WGeTi (C2/m) by DFT-r2SCAN => average of the 10 shortest interatomic distances from the Ti site 2.859 Å